| Formula | Symmetry | Case | Method | Remark | Electron affinity [eV] | measured |
|---|---|---|---|---|---|---|
| (11-20) In2AlP2As surface | P3m1 | 6.2 Å thin film | r2SCAN+D3(BJ) | - | 4.63 | - |
| (110) theta-aluminum(III) oxide surface | C2/m | 5.7 Å thin film | PBE0@PBE | - | 2.50 | Al2O3 (phase not stated): electron affinity 1.92 eV |
| (001) CdSe2O5 surface | C2/c | 7.8 Å thin film | PBEsol+D3 | - | 3.52 | - |
| sinoite (disilicon dinitride oxide) | - | (010) surface, 8.3 Å thin film | DFT (r2SCAN) | - | 3.20 | - |
| PtZnO2 | P4/nmm | two-dimensional crystal, layer count 2 | HSE06@PBE | - | 4.56 | - |
| Ga2PAs | Pmn21 | (100) surface, 4.0 Å film | DFT (PBE) | - | 3.72 | - |
| (010) RbAgHfTe3 surface | P21/m | 4.2 Å thin film | DFT (PBEsol) | - | 3.81 | - |
| ZrTiO4 | - | (100) film, about 10 Å thick, with S for the outermost O | DFT (PBE) | - | 4.96 | - |
| (11-20) AlBN2 surface | P3m1 | 4.3 Å thin film | DFT (PBE) | - | 3.06 | - |
| Th2SeS5 | Pm | two-dimensional crystal, layer count 2 | r2SCAN+rVV10 | doubtful | 4.53 | - |
| YScAlN3 | P3m1 | (11-20) surface, 6.4 Å film | hybrid DFT (HSE06) | - | 1.72 | - |
| BiSbS3 | - | two-dimensional crystal | DFT (PBE) | - | 5.28 | - |